First-principles data

tetragonal aluminum thiophosphate in I4̄
functional: r²SCAN shifted to the HSE06 gap
onset of direct absorption at 1 per μm: 4.05 eV
theoretical onset above band gap: 0.55 eV
onset of direct absorption at 10 per μm: 4.93 eV
direct absorption at 589 nm: 0.00 per μm
efficiency of an ideal solar cell 0.5 μm thick by direct absorption: 0.1 %

Ca2GaNbO6 in P21/c
functional: r2SCAN
electron mass (along b): 2.5 m_e
electron mass (at 16° from the normal to the ab plane): 2.6 m_e
electron mass (at 16° from a): 5.3 m_e

La2Mg4RuIr in Amm2
functional: r2SCAN
width of hyperbolic range: 0.00 eV
mean interband ε2 from 800 to 2500 nm: 32

CaAg2 in Fd-3m
functional: r2SCAN
permittivity at 633 nm (ε1): -12
permittivity at 633 nm (ε2): 3.8